- Zr10FeSb5 (C2), substitutional Ti on the Zr site (6-fold site), 1 in 20: PBEsol substitution energy 0.0 eV
- MgH2OCl2 (001) surface (Pnma), 16.9 Å film: HSE06 theoretical band-gap energy 3.3 eV
- pentatantalum trisilicide (Ta5Si3) (Fmmm), substitutional Cr on the Si site (9-fold site), 1 in 12: HSE06 electronic density of states near the Fermi level (within about 0.4 eV) 0.289 states/eV per atom
- SrRh2SiGe (P4/nmm): optB86b-vdW (remark: doubtful) electronic density of states near the Fermi level (within about 0.2 eV) 0.556 states/eV per atom
- Nb2IrPd (P4/mmm), (110) surface, 6.0 Å film: r2SCAN+rVV10 theoretical band-gap energy 0.0 eV
- Nb12AlSi5C6 (P-62m): MACE-MPA-0 (machine-learned potential) Hill shear modulus 81.73 GPa, Young's modulus (Voigt–Reuss–Hill average) 212.5 GPa, largest normal-mode wavenumber at the simulation cell's Brillouin-zone center 533.1 cm-1, ΔH_mix relative to Nb2AlC (P63/mmc) and Nb2SiC (P63/mmc) 11.52 meV/atom, Poisson's ratio from the Hill-averaged bulk and shear moduli 0.300, longitudinal sound speed in the polycrystalline material 6.557 km s⁻¹
- Y8FeGa2 (110) surface (C2/m), 9.5 Å film: HSEsol (remark: doubtful: it includes the strain energy of another functional's geometry) surface energy γ 1.1 J/m2
- zirconium monochloride (ZrCl) (P-3m1), two-dimensional crystal, 3 layers: r2SCAN+D3(BJ) electronic density of states near the Fermi level (within about 0.2 eV) 0.541 states/eV per atom